Computed values

orthorhombic BaSrPd2Si2Ge4 (space group Amm2) by DFT-r2SCAN => mean distance from Sr to its 18 nearest neighbours 3.442 Å